Calculated properties

We ran TM on a substitutional gallium impurity at the boron site (Ga_B) in AlB2-type MgB2 (P6/mmm) (1 in every 48 substituted) (remark: doubtful: it includes the strain energy of another functional's geometry) and found that its substitution energy is 2.14 eV. We ran PET-OMat-S (machine-learned potential) on In4Ag8Y3Ce (Pm-3m) and found that its bulk modulus is 70 GPa. We ran DFT-HSE06 on a substitutional tantalum impurity at the zirconium site (Ta_Zr) in Mn4ZrCaSi4 (P4/mmm) (1 in every 4 substituted) (remark: doubtful: it includes the strain energy of another functional's geometry) and found that its substitution energy is 2.32 eV. We ran r2SCAN+D3(BJ) on a sheet of CdI2-type CaI2 (P-3m1) (4 layers) and found that its mean electron mass is 0.63 m_e.